Simulation summary

compound & symmetry & case & theory & remark & result \\
\hline
ordered Hf$_{0.5}$Ti$_{0.5}$O$_{2}$ & P2$_{1}$2$_{1}$2, orthorhombic & (111) slab & band alignment (HSE06, as a correction to r2SCAN) & about 0.6 eV more on a face of like energy & HSE06 hole injection barrier from cubic SiC 1.89 eV \\
BaMgO$_{6}$SrTe & F$\bar{4}$3m, cubic & (111) slab & band alignment (HSE06, as a correction to r2SCAN) & from the mean of two faces 0.5 eV apart; about 2.2 eV more on a face of like energy & HSE06 hole injection barrier from cubic SiC -1.47 eV; HSE06 limiting barrier height for carriers from cubic SiC at the most stable facet -1.47 eV \\